Compound; Symmetry; Theory; Plasma frequency [eV]; Root-mean-square Fermi velocity [×10⁵ m/s]; Bulk resistivity × electron mean free path [×10⁻¹⁶ Ω m²]; Lowest Drude plasma frequency [eV]; Largest intraband plasma frequency [eV]; ρ0λ along the best axis [×10⁻¹⁶ Ω m²]
Cu2Mg3; No. 164; r2SCAN meta-GGA; 7.14; 8.81; 9.02; 7.12; 7.16; 8.75
GePZr4; No. 124; r2SCAN meta-GGA; 3.32; 4.94; 24.2; 1.83; 5.13; 11.1